Computed values

We ran PBEsol on HSE06 geometries on Zr_Hf–Sc_Hf in monoclinic HfO2 (charge 0, spin 1/2, about C1 symmetry, nucleus: Zr with 7 O at 2.02 to 2.28 Å, part of the defect, 3.77 Å from the atom with the most spin) and found that its ⁹¹Zr quadrupole coupling constant C_Q is -22.9 MHz and its net spin within the atom's Voronoi cell is -0.002 electrons.
When V_O–Si_Zr in baddeleyite (ZrO2) (charge +1, spin 1/2, on the O site with 3 Zr at a mean 2.09 Å, about C1 symmetry, nucleus: Zr with 6 O at 2.04 to 2.35 Å, 3.82 Å from the atom with the most spin) is calculated with DD-PBE0 on HSE06 geometries (remark: not checked against measurements; this charge is never the stable one), the ⁹¹Zr quadrupole coupling constant C_Q is -59.6 MHz.
When Y_Hf–W_Hf in HfZrO4 [Pc] (polar orthorhombic phase, Hf and Zr in alternate (001) planes, charge 0, spin 1/2, about C1 symmetry, nucleus: Zr with 7 O at 2.03 to 2.27 Å, 3.49 Å from the atom with the most spin) is calculated with HSE06 (remark: not checked against measurements), the ⁹¹Zr quadrupole coupling constant C_Q is 23.2 MHz and the quadrupolar asymmetry parameter η_Q is 0.68.
When La on Al's site next to Zr on Al's site in α-Al2O3 [R-3c] (charge -1, spin 1, about C1 symmetry, nucleus: Zr with 6 O at 2.08 to 2.24 Å, part of the defect and with the most spin) is calculated with DD-PBE0 on HSE06 geometries (remark: not checked against measurements), the ⁹¹Zr quadrupole coupling constant C_Q is -37.3 MHz.